Simulation summary

Calculations on a N<sub>i</sub> center in monoclinic zirconia in P2<sub>1</sub>/c, #14 (μ<sub>tot</sub>(q = -1) = 0 μB, μ<sub>tot</sub>(q = -2) = 1 μB) with DFT-r2SCAN (remark: a lower electronic state was found; one charge is never the lowest (negative U); from an extrapolated curve; such values missed their lab check) yield a relaxation energy in charge state -2, from the equilibrium geometry of charge state -1 of 2.56 eV. Calculations on a Cr<sub>Si</sub> center in silicon with DFT-HSE06 (remark: may be too deep; unreliable, as a larger cell changes the relaxation energy greatly; this method missed its lab check on levels) yield an E<sub>rel</sub> (h⁺ capture at q = -1) of 0.18 eV. Calculations on As on Si's site next to interstitial H in 4H-SiC in P63mc (on the hexagonal site of Si, net spin 0 μB at charge +2 and 1 μB at charge +1, in a metastable form at charge +1) with DFT-HSE06 (remark: one charge is never the lowest (negative U); the pair isn't bound at some charges; such values missed their lab check) yield a relaxation energy in charge state +2, from the equilibrium geometry of charge state +1 of 2.61 eV. Calculations on Be on Ga's site next to a vacancy of O in β-Ga2O3 in C2/m (on the Ga site with 4 O neighbours at a mean 1.84 Å and the O site with 3 Ga neighbours at a mean 1.91 Å, net spin 1 μB at charge 0 and 0 μB at charge -1, in a metastable form at charge -1) with DD-r2SCAN (remark: one charge is never the lowest (negative U); from an extrapolated curve; such values missed their lab check) yield a relaxation energy in charge state -1, from the equilibrium geometry of charge state 0 of 1.38 eV and a HR factor, q = -1, starting at the q = 0 geometry of 51. Calculations on the C<sub>O</sub>-Si<sub>Hf</sub> complex in monoclinic hafnium oxide (O site, CN = 4 (Hf), d<sub>avg</sub> = 2.20 Å, M = 1 μB (q = +1), 0 μB (q = 0)) with DFT-HSE06 (remark: it has rearranged away from the named sites; one charge is never the lowest (negative U); such values missed their lab check) yield a relaxation energy in charge state +1, from the equilibrium geometry of charge state 0 of 1.22 eV, a HR factor, q = +1, starting at the q = 0 geometry of 32, a 1D effective phonon energy ħΩ, charge +1, +1/0 CCD of 33 meV, a relaxation energy in charge state 0, from the equilibrium geometry of charge state +1 of 1.15 eV, a HR factor, q = 0, starting at the q = +1 geometry of 32 and a 1D effective phonon energy ħΩ, charge 0, +1/0 CCD of 30 meV. Calculations on a Tc<sub>Ge</sub> center in germanium (μ<sub>tot</sub>(q = 0) = 1 μB, μ<sub>tot</sub>(q = -1) = 0 μB) with DFT-r2SCAN (remark: one charge would lose its carrier to a band; such values missed their lab check) yield a relaxation energy in charge state 0, from the equilibrium geometry of charge state -1 of 0.05 eV, a HR factor, q = 0, starting at the q = -1 geometry of 2.3, a 1D effective phonon energy ħΩ, charge 0, 0/-1 CCD of 20 meV, a relaxation energy in charge state -1, from the equilibrium geometry of charge state 0 of 0.05 eV, a HR factor, q = -1, starting at the q = 0 geometry of 2.4 and a 1D effective phonon energy ħΩ, charge -1, 0/-1 CCD of 21 meV. Calculations on a Co<sub>Al</sub> center in aluminum nitride (μ<sub>tot</sub>(q = -1) = 3 μB, μ<sub>tot</sub>(q = -2) = 2 μB) with DFT-HSE06 (remark: such values missed their lab check) yield a relaxation energy in charge state -1, from the equilibrium geometry of charge state -2 of 0.68 eV, a HR factor, q = -1, starting at the q = -2 geometry of 9.4, a 1D effective phonon energy ħΩ, charge -1, -1/-2 CCD of 64 meV, a relaxation energy in charge state -2, from the equilibrium geometry of charge state -1 of 0.62 eV, a HR factor, q = -2, starting at the q = -1 geometry of 9.2 and a 1D effective phonon energy ħΩ, charge -2, -1/-2 CCD of 57 meV. With DFT-HSE06, we obtain for a Sb<sub>La</sub> center in hexagonal lanthanum oxide in P-3m1, #164 (overall spin moment 0 μB when the defect charge is +2, 1 μB when it is +1, metastable arrangement when it is +2) (remark: one charge is never the lowest (negative U); such values missed their lab check) a relaxation energy in charge state +2, from the equilibrium geometry of charge state +1 of 1.30 eV, a HR factor, q = +2, starting at the q = +1 geometry of 55, a 1D effective phonon energy ħΩ, charge +2, +2/+1 CCD of 20 meV, a relaxation energy in charge state +1, from the equilibrium geometry of charge state +2 of 1.81 eV, a HR factor, q = +1, starting at the q = +2 geometry of 60 and a 1D effective phonon energy ħΩ, charge +1, +2/+1 CCD of 27 meV.